Computed values

Crystal  Case  Theory  Remark  Result
amorphous 5:1:6 indium-gallium-zinc oxide  O atom (bonded to 1 In, 1 Ga and 1 Zn; 2.70 Å from the defect) at an O vacancy holding one H (charge -1; as H on metal; the missing O was bonded to 1 In, 1 Ga and 2 Zn; nearest metals Zn at 1.9 Å, Ga at 1.9 Å, In at 2.2 Å, Zn at 2.3 Å and Zn at 3.4 Å)  LAK on r²SCAN geometries  such values missed their lab check; a learned potential made the glass; it may ionize in a larger cell; metals trap two of the electrons, and in HSE06 such forms are almost never as stable as charge +1  ¹⁷O C_Q 3.20 MHz
amorphous In-Zn-O with In:Zn = 1:3  O atom (bonded to 4 Zn; 3.83 Å from the defect) at interstitial H (charge -1; as a hydroxyl; nearest metals Zn at 2.2 Å, Zn at 2.3 Å, Zn at 2.4 Å, Zn at 2.6 Å and In at 2.8 Å)  HSE06 on r²SCAN geometries  such values missed their lab check; a learned potential made the glass; it may ionize in a larger cell; metals trap two of the electrons, and in HSE06 such forms are almost never as stable as charge +1  ¹⁷O C_Q 1.87 MHz
a-InGaZnO4 cooled at a rate of 270 × 10¹² K/s  O atom (bonded to 1 In, 2 Ga and 1 Zn; 3.51 Å from the defect) at interstitial H (charge -1; as H on metal; nearest metals In at 1.8 Å, Zn at 2.0 Å, Zn at 2.5 Å, Ga at 3.2 Å and Zn at 3.2 Å)  LAK on r²SCAN geometries  such values missed their lab check; a learned potential made the glass; usually not the lowest form at this charge; includes a lasting rearrangement of the glass  ¹⁷O C_Q 2.59 MHz
amorphous In-Ga-Zn oxide (In:Ga:Zn = 10:1:1)  O atom (bonded to 3 In; 2.83 Å from the defect) at interstitial H (charge -1; as a hydroxyl; nearest metals Zn at 2.5 Å, In at 2.6 Å, In at 2.7 Å, In at 3.4 Å and In at 3.6 Å)  HSE06 on r²SCAN geometries  such values missed their lab check; a learned potential made the glass; it may ionize in a larger cell; metals trap two of the electrons, and in HSE06 such forms are almost never as stable as charge +1; includes a lasting rearrangement of the glass  ¹⁷O C_Q 3.13 MHz
amorphous In-Ga-Zn oxide (In:Ga:Zn = 3:1:1)  O atom (bonded to 4 In; 3.29 Å from the defect) at an O vacancy (charge 0; the missing O was bonded to 2 In and 1 Zn; nearest metals In at 1.3 Å, In at 2.2 Å, Zn at 2.8 Å, Ga at 3.2 Å and In at 3.5 Å)  LAK on r²SCAN geometries  such values missed their lab check; a learned potential made the glass; includes a lasting rearrangement of the glass  ¹⁷O C_Q 2.40 MHz
amorphous 1:2:1 indium-gallium-zinc oxide  O atom (bonded to 3 Ga; 3.34 Å from the defect) at an O vacancy (charge 0; the missing O was bonded to 1 In, 2 Ga and 1 Zn; nearest metals Ga at 1.6 Å, In at 1.7 Å, Ga at 2.5 Å, Zn at 2.6 Å and In at 3.8 Å)  LAK on r²SCAN geometries  such values missed their lab check; a learned potential made the glass  ¹⁷O C_Q 4.99 MHz
amorphous 1:4:1 indium-gallium-zinc oxide  O atom (bonded to 1 In and 2 Ga at 1.83 to 2.14 Å) (the 3rd highest in coupling of 3 such), melt-quench model no. 2, without defects  r²SCAN  such values missed their lab check; a learned potential made the glass  ¹⁷O C_Q 5.06 MHz; η (EFG) 0.55
amorphous 2:1:3 indium-gallium-zinc oxide  O atom (bonded to 1 In, 1 Ga and 1 Zn; 2.83 Å from the defect) at interstitial H (charge +1; as a hydroxyl; nearest metals Zn at 2.5 Å, Zn at 2.5 Å, In at 2.7 Å, Zn at 2.7 Å and In at 3.0 Å)  r²SCAN  such values missed their lab check; a learned potential made the glass; the sign means little, as η is near 1  ¹⁷O C_Q 4.84 MHz; η (EFG) 0.96
amorphous 2:2:1 indium-gallium-zinc oxide  O atom (bonded to 1 In, 1 Ga and 1 Zn at 1.84 to 2.14 Å), melt-quench model no. 2, without defects  r²SCAN  such values missed their lab check; a learned potential made the glass  ¹⁷O C_Q 4.66 MHz; η (EFG) 0.57
amorphous 1:1:2 indium-gallium-zinc oxide  O atom (bonded to 2 In, 1 Ga and 1 Zn; 3.02 Å from the defect) at an O vacancy holding one H (charge +1; as H on metal; the missing O was bonded to 1 In, 1 Ga and 2 Zn; nearest metals In at 2.0 Å, Zn at 2.3 Å, Zn at 2.4 Å, Ga at 2.7 Å and Zn at 3.5 Å)  HSE06 on r²SCAN geometries  such values missed their lab check; a learned potential made the glass; includes a lasting rearrangement of the glass  ¹⁷O C_Q -3.95 MHz
amorphous In-Ga-O with In:Ga = 1:1  O atom (bonded to 1 In and 2 Ga; 2.51 Å from the defect) at an O vacancy (charge 0; the missing O was bonded to 2 In and 1 Ga; nearest metals In at 1.6 Å, In at 1.8 Å, Ga at 2.2 Å, Ga at 3.6 Å and Ga at 3.7 Å)  r²SCAN  such values missed their lab check; a learned potential made the glass  ¹⁷O C_Q 5.01 MHz; η (EFG) 0.74
amorphous In2O3 (a-In2O3)  O atom (bonded to 4 In at 2.10 to 2.29 Å), melt-quench model no. 2, without defects  LAK on r²SCAN geometries  such values missed their lab check; a learned potential made the glass; the sign means little, as η is near 1  ¹⁷O C_Q 1.94 MHz
amorphous In-Ga-O with In:Ga = 1:5  O atom (bonded to 1 In and 2 Ga; 3.52 Å from the defect) at interstitial H (charge +1; as a hydroxyl; nearest metals In at 2.4 Å, Ga at 2.5 Å, In at 2.6 Å, Ga at 3.0 Å and Ga at 3.4 Å)  HSE06 on r²SCAN geometries  such values missed their lab check; a learned potential made the glass  ¹⁷O C_Q 6.02 MHz
amorphous 3:1:2 indium-gallium-zinc oxide  O atom (bonded to 2 In and 1 Ga at 1.86 to 2.22 Å), melt-quench model no. 2, without defects  HSE06 on r²SCAN geometries  such values missed their lab check; a learned potential made the glass  ¹⁷O C_Q 4.77 MHz
amorphous Ga-Zn-O with Ga:Zn = 2:1  O atom (bonded to 2 Ga and 1 Zn at 1.82 to 1.99 Å), melt-quench model no. 2, without defects  LAK on r²SCAN geometries  such values missed their lab check; a learned potential made the glass  ¹⁷O C_Q 5.94 MHz
amorphous 4:2:3 indium-gallium-zinc oxide  O atom (bonded to 1 Ga and 2 Zn; 3.23 Å from the defect) at an O vacancy holding one H (charge +1; as H on metal; the missing O was bonded to 1 In, 1 Ga and 1 Zn; nearest metals Ga at 1.9 Å, Zn at 2.3 Å, In at 2.6 Å, Zn at 3.0 Å and In at 3.5 Å)  LAK on r²SCAN geometries  such values missed their lab check; a learned potential made the glass  ¹⁷O C_Q 4.05 MHz
amorphous In-Zn-O with In:Zn = 1:1  O atom (bonded to 3 In and 1 Zn; 2.91 Å from the defect) at an O vacancy (charge 0; the missing O was bonded to 2 In and 1 Zn; nearest metals In at 1.7 Å, Zn at 2.0 Å, In at 2.2 Å, In at 3.1 Å and Zn at 3.8 Å)  HSE06 on r²SCAN geometries  such values missed their lab check; a learned potential made the glass  ¹⁷O C_Q 1.66 MHz
amorphous In-Ga-Zn oxide (In:Ga:Zn = 1:3:6)  O atom (bonded to 4 Zn; 3.22 Å from the defect) at an O vacancy (charge +2; the missing O was bonded to 2 Ga and 1 Zn; nearest metals Ga at 1.8 Å, Zn at 2.0 Å, Ga at 2.7 Å, Zn at 3.0 Å and Zn at 3.5 Å)  r²SCAN  such values missed their lab check; a learned potential made the glass; includes a lasting rearrangement of the glass  ¹⁷O C_Q 1.57 MHz; η (EFG) 0.62
amorphous In-Ga-Zn oxide (In:Ga:Zn = 2:1:1)  O atom (bonded to 1 Ga and 2 Zn; to 1 In, 1 Ga and 2 Zn without the defect; 1.77 Å from the defect) at interstitial H (charge +1; as a hydroxyl; nearest metals Zn at 2.3 Å, Zn at 2.3 Å, In at 2.6 Å, Ga at 2.8 Å and In at 3.0 Å)  LAK on r²SCAN geometries  such values missed their lab check; a learned potential made the glass  ¹⁷O C_Q 3.91 MHz
amorphous 1:1:4 indium-gallium-zinc oxide  O atom (bonded to 1 Ga and 3 Zn; to 1 Ga and 2 Zn without the defect; 3.20 Å from the defect) at interstitial H (charge +1; as a hydroxyl; nearest metals Zn at 2.4 Å, Zn at 2.4 Å, Zn at 2.5 Å, Zn at 2.7 Å and Zn at 2.8 Å)  LAK on r²SCAN geometries  such values missed their lab check; a learned potential made the glass  ¹⁷O C_Q -3.19 MHz
amorphous In-Ga oxide (In:Ga = 3:1)  O atom (bonded to 3 In and 1 Ga at 1.88 to 2.31 Å), defect-free, quenched sample 4  HSE06 on r²SCAN geometries  such values missed their lab check; a learned potential made the glass  ¹⁷O C_Q 2.68 MHz
amorphous In-Ga-Zn oxide (In:Ga:Zn = 2:1:2)  O atom (bonded to 1 In, 1 Ga and 1 Zn; 2.81 Å from the defect) at an O vacancy holding one H (charge -1; as H on metal; the missing O was bonded to 2 In, 1 Ga and 1 Zn; nearest metals Zn at 1.9 Å, In at 2.0 Å, In at 2.5 Å, Ga at 2.6 Å and Zn at 3.2 Å)  r²SCAN  such values missed their lab check; a learned potential made the glass; metals trap two of the electrons, and in HSE06 such forms are almost never as stable as charge +1  ¹⁷O C_Q 4.81 MHz; η (EFG) 0.30
amorphous In-Ga-O with In:Ga = 1:2  O atom (bonded to 1 In and 2 Ga at 1.84 to 2.17 Å) (the lower in coupling of 2 such), melt-quench model no. 1, without defects  LAK on r²SCAN geometries  such values missed their lab check; a learned potential made the glass  ¹⁷O C_Q -5.45 MHz
amorphous In-Ga-Zn oxide (In:Ga:Zn = 4:1:1)  O atom (bonded to 4 In; 2.59 Å from the defect) at an O vacancy holding two H (charge 0; as two H on metals; the missing O was bonded to 3 In and 1 Ga; nearest metals In at 2.2 Å, In at 2.2 Å, In at 2.2 Å, Ga at 2.3 Å and In at 3.1 Å)  HSE06 on r²SCAN geometries  such values missed their lab check; a learned potential made the glass  ¹⁷O C_Q 3.11 MHz